DFT results

With PBEsol on r2SCAN geometries, we obtain for Ge migration by the interstitial mechanism in NiSi2 (space group Fm-3m) (remark: not checked against measurements) a 3D migration barrier of 0.74 eV and a formation energy of the highest transition state for Ge migration, referenced to bulk Ge of 5.05 eV.
Calculations on diffusion of the interstitial B along the Σ11 (113)[1-10] symmetric tilt grain boundary in fluorite CoSi2 with RPBE (remark: not checked against measurements) yield a barrier height for diffusive migration along [1-10] of 1.37 eV.
With optB86b-vdW on r2SCAN geometries, we obtain for Au diffusing interstitially in orthorhombic titanium silicide TiSi2 (space group Cmcm) (axes a < c < b) (remark: not checked against measurements) an energy barrier for migration parallel to [100] of 1.39 eV, an activation energy for migration within the (010) plane of 1.39 eV, an upper bound on the 3D migration barrier of 2.47 eV and a formation energy of the highest transition state for Au migration, referenced to bulk Au of 5.29 eV.
Calculations on vacancy-mediated migration of Hf in hexagonal tantalum silicide TaSi2 (space group P6_222) (on Ta's site, paired with a vacancy of Ta) with r2SCAN (remark: not checked against measurements; an upper bound; activation energies built on it missed their lab check) yield an energy barrier for migration parallel to [001] of 5.82 eV, an upper bound on the 3D migration barrier of 5.84 eV and a highest saddle-point energy for solute jumps, relative to the most stable solute–vacancy pair of 4.97 eV.
Calculations on Ir migration by the interstitial mechanism in Ta2AlC (space group P63/mmc) with RPBE on r2SCAN geometries (remark: not checked against measurements) yield an activation energy for migration within the (001) plane of 0.46 eV, an upper bound on the 3D migration barrier of 9.55 eV and a formation energy of the highest transition state for Ir migration, referenced to bulk Ir of 0.94 eV.
Calculations on vacancy-mediated migration of Ca in cubic intermetallic PtAl2 (space group Fm-3m) (on Al's site, paired with a vacancy of Al) with RPBE on r2SCAN geometries (remark: not checked against measurements; activation energies built on it missed their lab check) yield a 3D migration barrier of 1.04 eV and a highest saddle-point energy for solute jumps, relative to the most stable solute–vacancy pair of 1.04 eV.
With r2SCAN, we obtain for diffusion of the N vacancy in bulk rock-salt ZrN (remark: not checked against measurements) a migration energy of 3.51 eV.
With PBEsol on r2SCAN geometries, we obtain for Be diffusing interstitially in cubic Nb (space group Im-3m) (remark: not checked against measurements; activation energies built on it missed their lab check) a 3D migration barrier of 0.25 eV.
Calculations on Os migration by the interstitial mechanism in Pd2Si (space group P-62m) with PBEsol on r2SCAN geometries (remark: not checked against measurements; the whole cell distorts, so it may depend on the cell's size) yield an activation energy for migration within the (001) plane of 2.45 eV, a 3D migration barrier of 3.33 eV, a formation energy of the highest transition state for Os migration, referenced to bulk Os of 4.54 eV and an Em for the direct interstitial mechanism, solute never residing on a host site of 2.95 eV.
With RPBE on r2SCAN geometries, we obtain for Sn migration by the vacancy mechanism in OsAl (space group Pm-3m) (on Al's site, paired with a vacancy of Al) (remark: not checked against measurements; an upper bound; activation energies built on it missed their lab check) a 3D migration barrier of 3.83 eV and a highest saddle-point energy for solute jumps, relative to the most stable solute–vacancy pair of 3.34 eV.
With r2SCAN, we obtain for vacancy-mediated migration of Na in orthorhombic nickel silicide Ni2Si (space group Pnma) (on Ni's site, paired with a vacancy of Ni, axes b < a < c) (remark: not checked against measurements; activation energies built on it missed their lab check) an energy barrier for migration parallel to [100] of 1.55 eV, an upper bound on the migration barrier within the (001) plane of 1.78 eV, an upper bound on the 3D migration barrier of 1.94 eV and a highest saddle-point energy for solute jumps, relative to the most stable solute–vacancy pair of 1.16 eV.
With optB86b-vdW on r2SCAN geometries, we obtain for Au diffusing interstitially in hexagonal niobium nitride NbN (space group P-6m2) (remark: not checked against measurements) an activation energy for migration within the (001) plane of 2.33 eV, a 3D migration barrier of 3.29 eV, a formation energy of the highest transition state for Au migration, referenced to bulk Au of 15.20 eV, an energy of the true interstitial relative to the lowest-energy configuration, in which it occupies a host site of 1.36 eV and an Em for the direct interstitial mechanism, solute never residing on a host site of 1.93 eV.
Calculations on Cd migration by the interstitial mechanism in Ta4N5 (space group I4/m) with RPBE on r2SCAN geometries (remark: not checked against measurements; a lower path may be missing) yield an energy barrier for migration parallel to [001] of 3.71 eV, an upper bound on the 3D migration barrier of 4.69 eV and a formation energy of the highest transition state for Cd migration, referenced to bulk Cd of 8.42 eV.
With RPBE on r2SCAN geometries, we obtain for Nb diffusing interstitially in tetragonal titanium nitride Ti2N (space group P4_2/mnm) (remark: not checked against measurements) an energy barrier for migration parallel to [1-10] of 0.96 eV, a 3D migration barrier of 1.16 eV, a formation energy of the highest transition state for Nb migration, referenced to bulk Nb of 6.52 eV, an energy of the true interstitial relative to the lowest-energy configuration, in which it occupies a host site of 0.46 eV and an Em for the direct interstitial mechanism, solute never residing on a host site of 0.70 eV.
Calculations on Nb migration by the vacancy mechanism in TiAl3 (space group I4/mmm) (starting from Nb on Al's site and a vacancy of Al, whose lowest pair has Nb moved to Ti's site) with optB86b-vdW on r2SCAN geometries (remark: not checked against measurements; activation energies built on it missed their lab check) yield an activation energy for migration within the (001) plane of 1.43 eV, an upper bound on the 3D migration barrier of 1.92 eV and a highest saddle-point energy for solute jumps, relative to the most stable solute–vacancy pair of 1.43 eV.
With PBEsol, we obtain for diffusion of the pair of substitutional Ti and a vacancy on Si sites along the (110) twin boundary in MnP-type NiSi (remark: not checked against measurements) a barrier height for diffusive migration along [001] of 2.12 eV, a barrier height for diffusive migration along [1-10] of 2.12 eV, a minimum migration barrier over directions, relative to the bulk value of 0.94 eV and a migration barrier in the easiest direction minus the bulk's, plus the segregation energy of -0.56 eV.
With r2SCAN, we obtain for Ar diffusing interstitially in rutile GeO2 (path: the lowest for long-range travel along one line, charge 0) (remark: not checked against measurements) a migration barrier of 0.24 eV, a migration volume (positive if pressure raises the barrier) of 1.8 Å3, a rate of change of the diffusion barrier with equibiaxial tensile strain in the (001) plane of -45 meV/%, a minimum strain derivative of the migration barrier over orientations, uniaxial stress along [100] (tensile strain positive) of -56 meV/% and a largest (most positive) strain coefficient of the migration energy among orientations, under uniaxial tension along [100] of 33 meV/%.
With RPBE, we obtain for diffusion of the O interstitial or interstitialcy along the Σ11 (113)[1-10] symmetric tilt grain boundary in rock-salt TiN (remark: not checked against measurements) a barrier height for diffusive migration along [1-10] of 1.37 eV, a barrier height for diffusive migration along [33-2] of 2.89 eV, a minimum migration barrier over directions, relative to the bulk value of 0.49 eV and a migration barrier in the easiest direction minus the bulk's, plus the segregation energy of -5.36 eV.
With optB86b-vdW on r2SCAN geometries, we obtain for vacancy-mediated migration of Bi in tetragonal intermetallic Ru2Al3 (space group I4/mmm) (starting from Bi on Ru's site and a vacancy of Ru, whose lowest pair has Bi moved to Al's site) (remark: not checked against measurements; an upper bound; activation energies built on it missed their lab check) an activation energy for migration within the (001) plane of 3.37 eV, an upper bound on the 3D migration barrier of 6.97 eV and a highest saddle-point energy for solute jumps, relative to the most stable solute–vacancy pair of 1.92 eV.
Calculations on Pd diffusing interstitially in trigonal niobium nitride Nb2N (space group P-31m) with optB86b-vdW on r2SCAN geometries (remark: not checked against measurements; a lower, disordered structure isn't counted) yield an activation energy for migration within the (001) plane of 0.92 eV, a 3D migration barrier of 2.44 eV and a formation energy of the highest transition state for Pd migration, referenced to bulk Pd of 6.15 eV.
With r2SCAN, we obtain for vacancy-mediated migration of La in orthorhombic titanium silicide TiSi (space group Pnma) (on Si's site, paired with a vacancy of Si, axes b < c < a) (remark: not checked against measurements; activation energies built on it missed their lab check) an energy barrier for migration parallel to [010] of 3.02 eV, an upper bound on the migration barrier within the (100) plane of 4.76 eV, an upper bound on the 3D migration barrier of 4.86 eV and a highest saddle-point energy for solute jumps, relative to the most stable solute–vacancy pair of 3.02 eV.
With r2SCAN, we obtain for Ti diffusing interstitially in hexagonal vanadium aluminum carbide V2AlC (space group P6_3/mmc) (remark: not checked against measurements) an activation energy for migration within the (001) plane of 1.41 eV, an upper bound on the 3D migration barrier of 4.10 eV, a formation energy of the highest transition state for Ti migration, referenced to bulk Ti of 5.00 eV, an energy of the true interstitial relative to the lowest-energy configuration, in which it occupies a host site of 0.84 eV and an Em for the direct interstitial mechanism, solute never residing on a host site of 0.82 eV.
With DD-r2SCAN, we obtain for In diffusing interstitially in zinc-blende AlAs (space group F-43m) (path: the lowest for long-range travel, charge +1) (remark: not checked against measurements) a migration barrier of 0.63 eV.
With HSE06, we obtain for Au diffusing interstitially in orthorhombic N2 O1 Si2 (space group Cmc2_1) (path: the lowest for long-range travel along one line, charge -1) (remark: not checked against measurements) a migration barrier of 0.57 eV.